Q: What does LDA give for MnWP2 in P63/mmc?
A: The ν_VRH is 0.243, the longitudinal sound speed in the polycrystalline material is 6.572 km s⁻¹, the v_t (polycrystal) is 3.827 km s⁻¹ and the θ_D^el is 539.6 K.

Q: What does vdW-DF-cx give for Sc2ZrPd in P4/mmm?
A: The heat of formation is -0.46 eV atom⁻¹.